Simulation summary

HSE06 gives Al1 Cs1 O2 in Fd3̄m a computed band-gap energy of 6.22 eV.